{"compound": "S jump via Si3+–O–Si4+ in Si(110)–SiO2 interface model C (crossing site 13, ∠Si–O–Si = 136°)", "method": "HSE06", "migration barrier [eV]": 1.41}
{"compound": "Si hopping along Si⁰-Si²⁺-O at a Si(110)/SiO2 interface, model D (entry 5: Si-Si 2.35 Å, Si-O-Si 123°) at -0.1% strain", "method": "HSE06 (CP2K, on relaxed structures, arrangements: 3, test path: True)", "migration barrier [eV]": 1.75}
{"compound": "oxygen migration along O–Si⁴⁺–O in amorphous SiO2 (model B, site 50, Si–O–Si angles of 129° and 134°)", "method": "HSE06", "migration barrier [eV]": 1.41}
{"compound": "P hopping along Si²⁺-NH(for O)-Si⁴⁺ at a rough Si(001)/SiO2 interface (across 6: Si-O-Si 132°) at +1.0% strain", "method": "r2SCAN (CP2K, on a learned potential's structure)", "migration barrier [eV]": 1.43}
{"compound": "F hopping along Si¹⁺-O-Si⁴⁺ at a Si(110)/SiO2 interface, model C (across 10: Si-O-Si 135°) with charge -1", "method": "HSE06", "migration barrier [eV]": 2.78}
{"compound": "Se jump along Si(0)-Si(II)-O in model C of the Si(110)–SiO2 interface (entry no. 10, Si-Si distance 2.40 Å, Si-O-Si angle 135°)", "method": "HSE06", "migration barrier [eV]": 1.75}
{"compound": "Ge hopping along O-Si⁴⁺-O at a Si(110)/SiO2 interface, model D (around 9: Si-O-Si 127° and 125°)", "method": "HSE06 (VASP, on relaxed structures, mesh: 3, test path: True)", "migration barrier [eV]": 1.09}
{"compound": "B atom jumping along Si(0)–Si(III)–O in Si(110)/SiO2 interface model A (entry 34, Si–Si = 2.42 Å, Si–O–Si = 143°) at strain ε = -1.2%", "method": "HSE06 (VASP, on a learned potential's structure, mesh: 2)", "migration barrier [eV]": 1.48}